clean (110) GaP, reaction NH3(g) → NH2* + H* (dissociative adsorption; NH2 goes to the Ga atom and H to the P atom) at two bonded surface atoms (bare Ga and bare P), 1.25 nm² cell | r2SCAN+rVV10 | N-Ga distance at the transition state (a bond that the reaction forms) 1.94 Å | H-P distance at the transition state (a bond that the reaction forms) 1.57 Å | N-H distance at the transition state (a bond that the reaction breaks) 1.67 Å | lower bound on the transition state's imaginary frequency 1016 cm-1